Q: What does HSE06//r²SCAN+rVV10 give for the reaction HF(g) → HF(surface, split or whole) on rearranged configuration of clean monoclinic ZrO2(001) after HF adsorption at 2.8 molecules/nm² (simulation cell with a 1.07 nm² cross-section parallel to the surface) (remark: not checked against measurements; a rebuilt layer, which a real surface needn't reach)?
A: The mean reaction energy (from zero up to this coverage) is -2.09 eV and the mean reaction energy (from 0.9 per nm² up to this coverage) is -1.96 eV.

Q: What does PBEsol give for CuAlP2S6 (monolayer, CuInP2S6-type) (zero-polarization structure, full cell relaxation) (remark: not checked against measurements)?
A: The energy relative to the polar form is 109.09 meV per 10-atom cell.

Q: What does r²SCAN molecular dynamics give for the recoil ejection of O from the surface of clean wurtzite ZnO(10-10) surface (outward normal impulse on the oxygen atom, bound to the surface via 4 zinc neighbors and recessed 0.99 Å from the highest atom, recoil energy 8.016 eV, one trajectory in a 1.34 nm² cell at 0 K)?
A: The gain in potential energy (at 5.56 fs) is 0.65 eV, the gain in potential energy (at 11.4 fs) is 1.41 eV, the gain in potential energy (at 16.59 fs) is 2.46 eV, the gain in potential energy (at 23.8 fs) is 4.40 eV, the gain in potential energy (at 33.14 fs) is 5.58 eV and the gain in potential energy (at 42.72 fs) is 6.06 eV.

Task: estimate the HSE06 result for the sulfur–hydrogen complex (S_O–H_i) in beta-gallia (oxygen site having 3 gallium neighbours, mean distance 1.91 Å, excess of spin-up over spin-down worth 0 μB at charge +3 and 1 μB at charge +2) (remark: a lower electronic state was found; one charge is never the lowest (negative U); the pair isn't bound at some charges; one vibration describes it poorly; from an extrapolated curve; such barriers missed their lab check, and real ones can be far lower).
Answer: classical capture barrier from the configuration-coordinate curves (electron capture at charge +3) 0.00 eV and Marcus capture barrier (electron capture at charge +3) 0.01 eV

Task: estimate the PBEsol ΔSCF on r²SCAN geometries result for As on Ge's site next to a vacancy of Ge in diamond-cubic Ge in Fd-3m (at the measured lattice, charge -1, atom: As with 3 Ge at 2.48 Å, part of the defect) (remark: such values missed their lab check; the ground state's spin is unsure; one k-point can split like atoms by about 0.3 eV; less sure, as charge may have moved towards the hole).
Answer: core-level As 3d binding-energy shift (relative to As on Ge's site at charge +1) -1.03 eV

Q: What does r²SCAN+rVV10 on rev-vdW-DF2 geometries give for an ordered monolayer of the thiol C11H22S (R-SH → RS* + ½ H2, R = undec-10-enyl) on unmodified rhodium (111) (coverage 4.02 molecules nm⁻², 1 per surface cell) (remark: this kind of calculation missed its lab check; such changes were mostly too negative)?
A: The change in work function on coating is -1.26 eV.

Q: What does HSE06-D3//r²SCAN+rVV10 give for SiH2Cl2 adsorbed on AlN(10-10), with one F on each top Al and one H on each top N (coverage 1.08 per nm², intact) (remark: not checked against measurements; at best metastable, as a reacted form is lower in r2SCAN+rVV10)?
A: The adsorption energy (negative if bound) is -0.56 eV.

Task: estimate the r²SCAN ΔSCF on r²SCAN+rVV10 geometries result for an O atom (in C5H7O2; bonded to C; accepting 3 H bonds from O) of reacted acetylacetone (enol) (split into C5H7O2 (on Hf) and H (on O)) on hydroxylated m-HfO2(-111) termination (per nm²: 2.3 terminal OH, 2.3 μ-OH, 2.3 H2O) (surface coverage 0.76 nm⁻²) (remark: not checked against measurements; other products may be lower).
Answer: core-level O 1s binding-energy shift (relative to O bonded to C in gaseous Hacac) -1.00 eV, initial-state part of the O 1s shift (relative to O bonded to C in gaseous Hacac) 0.27 eV and final-state (screening) part of the O 1s shift (relative to O bonded to C in gaseous Hacac) -1.27 eV

Task: estimate the r2SCAN result for an O atom (bonded to 2 In and 1 Zn; 3.46 Å from the defect) at an O vacancy holding two H (charge +2; as one H on metal and a hydroxyl; the missing O was bonded to 3 In and 1 Zn; nearest metals Zn at 1.7 Å, In at 2.0 Å, In at 2.6 Å, In at 3.0 Å and In at 3.6 Å) in amorphous In-Zn oxide (In:Zn = 1:3) (remark: not checked against measurements; a learned potential made the glass; without the cell's charged background, about 0.2 eV higher per unit of positive charge; with the core hole its sign may differ).
Answer: initial-state O 1s binding-energy shift (relative to its element's mean in the defect-free film) -0.31 eV and initial-state O 1s binding-energy shift (relative to the same atom without the defect) -0.03 eV

Q: What does r²SCAN+rVV10 give for the reaction N2H4 → NHNH2* + H* (dissociative adsorption) on unpassivated monoclinic WO3(001) surface (cell cross-section 1.08 nm² parallel to the surface) (remark: charge probably enters the slab's conduction band, so it's sensitive to the k-mesh and method)?
A: The zero-point correction to the activation barrier (from the adsorbed state) is -0.19 eV, the zero-point correction to the transition-state energy (relative to the separated reactants) is -0.08 eV and the zero-point correction to the reaction energy (from the separated reactants to the product) is -0.01 eV.

Q: What does PBEsol on HSE06 geometries give for the nitrogen–nitrogen complex (N_O–N_O) in bixbyite yttrium(III) oxide (charge +1, spin 1/2, about C2 symmetry, nucleus: Y with 4 O at 2.25 Å and 2 N at 2.27 Å, 2.27 Å from the atom with the most spin)?
A: The net spin on the atom (in its Voronoi cell) is 0.003 electrons.

Task: estimate the ωB97M-V//ωB97X-D3(BJ) result for the gas-phase dissociative electron attachment e⁻ + LaH(OEt)2 → LaH(OEt)⁻ + OEt (remark: not checked against measurements; a structure keeps a stray imaginary mode).
Answer: thermochemical threshold energy at 0 K 4.14 eV

Q: What does PBEsol give for the band of the bend of NH bonded to Mo and N (mixed with the motion of the slab's own bonds; the lower in wavenumber of 2 such; 2 modes per cell) at the reacting site after the step N-MoF5* + N2H4 → N-MoF4(NHNH2)* + HF (earlier: MoF6 binds at N-H and loses F as HF; one surface proton had also moved) on β-Si3N4(0001) with surface densities of 6.0 nm⁻² for NH2 and 6.0 nm⁻² for NH (cell covering 1.5 square nanometres) (remark: not checked against measurements; the product may have lower forms; less sure, as it couples to atoms that were held; rough, from few k-points)?
A: The infrared intensity (per cell, summed over both in-plane directions) is 53 km/mol.

Q: What does r²SCAN+rVV10 give for the band of the O-H stretch of hydrogen-bonded OH bonded to Ga and In (the lower in wavenumber of 2 such; one mode per cell) at the reacting site before the step O-H* + O-WF5* → (O)2WF4* + HF (earlier: WF6 binds at O-H and loses F as HF) on amorphous InGaZnO4 with 6.9 OH per nm² (1.2 nm² cell) (remark: one small patch, and a learned potential made the glass)?
A: The mean length of the stretching bonds is 0.988 Å, the Cartesian force constant between the bond's two atoms (along the bond) is 37.6 eV/Å² and the hydrogen-bond length from H to O is 1.75 Å.

Q: What does HSE06 give for O_i in the interfacial region of Si2N2O on Si(001) (d = 0.3 Å into Si from interface 2, 2-fold Si coordination for q = 0, 2-fold for q = -2) (remark: one site in one model; a metastable level; its rebonding leaves an atom further out short of a bond; the defect moves or rebonds away from this site; this method missed its lab check)?
A: The transition level above valence band of Si (-1/-2) is 0.44 eV, the transition level below conduction band of Si (-1/-2) is 0.68 eV, the transition level above valence band of amorphous Si2N2O (-1/-2) is 2.22 eV and the transition level below conduction band of amorphous Si2N2O (-1/-2) is 2.79 eV.

Q: What does r2SCAN give for an O atom (bonded to 3 Ga; 3.10 Å from the defect) at interstitial H (charge +1; as a hydroxyl; nearest metals Ga at 2.3 Å, Ga at 2.5 Å, In at 2.7 Å, In at 2.8 Å and Ga at 3.3 Å) in a-In-Ga-O (cation ratio In:Ga = 1:1) (remark: such values missed their lab check; a learned potential made the glass; includes a lasting rearrangement of the glass)?
A: The quadrupole coupling C_Q of ¹⁷O is 5.13 MHz and the field-gradient asymmetry η is 0.58.

Task: estimate the ωB97M-V//ωB97X-D3(BJ) result for the gas-phase proton-transfer reaction ZrF4 + H2O2 → Zr(OOH)F3 + HF (remark: this method missed its lab check on transition metals' reaction enthalpies).
Answer: reaction enthalpy at 298 K 28.5 kJ/mol, Gibbs energy of reaction at 100 °C and 1 bar 29.7 kJ/mol, Gibbs energy of reaction at 200 °C and 1 bar 30.2 kJ/mol, Gibbs energy of reaction at 300 °C and 1 bar 30.4 kJ/mol and Gibbs energy of reaction at 400 °C and 1 bar 30.6 kJ/mol

Q: What does r²SCAN+rVV10 give for cation-anion co-doped bulk AlN in the graphite-like hexagonal phase (sheets held planar, Ti replacing 2.08% of cations and C replacing 2.08% of anions) (relaxed lattice parameters and positions (zero stress), one Al47TiCN47 SQS, no configurational averaging)?
A: The effective coordination number of C is 5.0 and the mean bond length of C is 1.966 Å.

Task: estimate the optB88-vdW//rev-vdW-DF2 result for (CH3)3CNH2 on the (0001) face of ruthenium precovered by N,N′-dimethylacetamidinate at 3.1 per nm² (1.59 nm² cell, Me-amd: N,N'-dimethylacetamidinate) (remark: the same calculation in rev-vdW-DF2 missed its lab check on clean surfaces; the clean surface's cell may differ in width; it binds differently on the clean surface).
Answer: change in adsorption energy from the clean surface (positive if weaker) 0.97 eV

Task: estimate the r2SCAN result for a Ga atom (neighbours O at 1.88, 1.95, 1.97 and 2.05 Å; nearest metal Zn at 2.76 Å; 2.64 Å from the defect) with the most spin in its sphere at an O vacancy holding one H (charge 0; as H on metal; the missing O was bonded to 2 Ga and 1 Zn; nearest metals Zn at 1.6 Å, Ga at 2.0 Å, Ga at 2.6 Å, Ga at 3.2 Å and Zn at 3.2 Å) in a-Ga-Zn-O (cation ratio Ga:Zn = 1:2) (remark: a learned potential made the glass; it may ionize in a larger cell; this form is never the stable one in HSE06).
Answer: net s spin on the atom (in its PAW sphere) 0.089 electrons, net p spin on the atom (in its PAW sphere) 0.079 electrons and net d spin on the atom (in its PAW sphere) 0.016 electrons

Q: What does r2SCAN give for an O atom (neighbours Ga at 1.91 Å (which has 4 O), Ga at 1.94 Å (4 O), Zn at 2.04 Å (4 O), In at 2.28 Å (5 O); 3.13 Å from the defect) at an O vacancy holding one H (charge +1; as H on metal; the missing O was bonded to 2 In and 2 Zn; nearest metals In at 1.9 Å, Zn at 2.0 Å, Zn at 2.2 Å, In at 3.0 Å and Ga at 3.0 Å) in amorphous oxide with a metal composition of In:Ga:Zn = 1:1:4 (remark: such values missed their lab check; a learned potential made the glass)?
A: The quadrupole coupling C_Q of ¹⁷O is -2.64 MHz and the field-gradient asymmetry η is 0.66.

Task: estimate the r2SCAN result for Na:Hf0.5Zr0.5O2 in the antipolar Pbca phase, 6.25 cation% Na, with compensating V_O on 4.69% of O sites (relaxed lattice parameters and positions (zero stress), one Hf15Zr15Na2O61 SQS, no configurational averaging) (remark: not checked against measurements).
Answer: energy relative to the polar Pca21 phase -24.5 meV per formula unit

Q: What does DD-PBE0 on HSE06 geometries give for the gallium–zinc complex (Ga_Sn–Zn_Sn) in rutile tin(IV) oxide (charge -2, spin 1/2, about Cs symmetry, nucleus: Ga with 6 O at 1.93 to 2.09 Å, part of the defect, 2.09 Å from the atom with the most spin)?
A: The quadrupole coupling eQVzz/h of ⁶⁹Ga is -8.29 MHz and the net spin on the atom (in its Voronoi cell) is -0.007 electrons.

Task: estimate the rev-vdW-DF2 result for a single O adatom on bare RuO2(110).
Answer: distance to the nearest Ru atom (at the easiest hop's saddle) 1.86 Å, height above the clean surface's outermost atom (at the easiest hop's saddle) 0.29 Å, Bader charge (at the easiest hop's saddle) -0.69 e and magnitude of its Hirshfeld spin moment (at the easiest hop's saddle) 0.02 μB

Task: estimate the ωB97X-D3(BJ) result for the formation of RhH(CH2CHCH2)(CH3)(CO)2 from Rh(CH2CHCH2)(CO)2 and CH4 by gas-phase oxidative addition.
Answer: activation entropy at 298 K and 1 bar (from separated reactants, singlet path) -132.4 J/(mol K) and zero-point contribution to the activation enthalpy (from separated reactants, singlet path) -1.8 kJ/mol

Task: estimate the B3LYP-D4/C-PCM result for the aqueous cleavage of the B-O bond of B(OH)F-OSi(OH)3 (a cluster model of borosilicate glass) by HF with HCl (3 further explicit waters, etchant at 1 mol/L, its parts already together, associative path) (remark: this method missed its lab check; rough, as its top isn't a saddle).
Answer: Gibbs energy rise at 25 °C (between the two points that set ωB97M-V's barrier) 36.3 kJ/mol

Task: estimate the r²SCAN+rVV10//rev-vdW-DF2 result for AlCl on the (101) face of Al/Cu-terminated θ-CuAl2 (remark: the same calculation in rev-vdW-DF2 missed its lab check).
Answer: adsorption energy (negative if bound) -2.39 eV and formation energy (against Al(s), HCl(g) and H2(g)) -1.62 eV

Q: What does r²SCAN+rVV10 give for the band of the Ge-H stretch of GeH bonded to Ge and two Si (one mode per cell) at the reacting site before the step Si-H* + MoO2Cl2 → Si-MoO2Cl* + HCl on H-terminated Si0.5Ge0.5(100)-(2×1) (one H per dimer atom) (cell covering 1.2 square nanometres) (remark: not checked against measurements; one random arrangement of the alloy)?
A: The infrared intensity (per cell, field normal to the surface) is 16 km/mol.

Q: What does r²SCAN+rVV10 give for the band of the antisymmetric C-H stretch of CH3 bonded to Si (2 modes per cell) at the reacting site after the step SiH3CH3(g) → SiH2CH3* + H* (at the two atoms of one dimer (bare Si and bare Si)) on clean Si0.25Ge0.75(001)-(2×1) surface (cell covering 2.5 square nanometres) (remark: not checked against measurements; the product may have lower forms)?
A: The infrared intensity (per cell, field normal to the surface) is 3.4 km/mol.

Task: estimate the optB86b-vdW on r²SCAN geometries result for dissolved Ge in ZrC in Fm-3m (rich limits set by the pure elements or spontaneous vacancies, ignoring other compounds) (remark: the same calculation in r2SCAN missed its lab check; this route is in doubt).
Answer: equilibrium activation energy of diffusion by Zr vacancies, from its most stable site (Zr-rich) 13.86 eV and equilibrium activation energy of diffusion by Zr vacancies, from its most stable site (C-rich) 10.30 eV

Q: What does r2SCAN give for the scandium–vacancy complex (Sc_Hf–Vac_O) in HfZrO4 (hafnium zirconate) in Pc, No. 7 (atomically ordered alloy, global-minimum geometry for each charge state q) (remark: not checked against measurements)?
A: The lowest principal value of the elastic dipole (positive if it expands the crystal) (charge +1, Fermi level at the valence band top) is -4.8 eV, the middle principal value of the elastic dipole (positive if it expands the crystal) (charge +1, Fermi level at the valence band top) is 2.5 eV and the highest principal value of the elastic dipole (positive if it expands the crystal) (charge +1, Fermi level at the valence band top) is 4.5 eV.

Task: estimate the PBEsol result for a single Zr adatom on the Au(100) surface (remark: the same calculation in r2SCAN+rVV10 missed its lab check on metal adatoms; the adatom is metastable, as it's lower once it enters or rearranges the surface).
Answer: adsorption energy from the free atom (negative if bound) -6.444 eV